Computed values

crystal, space group, system, functional, remark, result
TiCo, "Pm-3m, No. 221", biaxially strained by -0.75% in the (001) plane, DFT (LDA), -, magnetic moment per atom 0.00 μB per atom
Ca2F3Cl, R3m, at 4 GPa, HSE06@PBE, -, calculated lowest direct band-gap energy E_dir 7.686 eV
InAlGa2O6, "Cm, No. 8", +1.2% strain applied along the [100] axis, r²SCAN0, -, calculated band gap E_g 4.88 eV
CaMgCl4, C2/m, +2% uniaxial strain along [010], PBE+D3(BJ), without LO-TO splitting, highest optical phonon frequency at Γ 314 cm⁻¹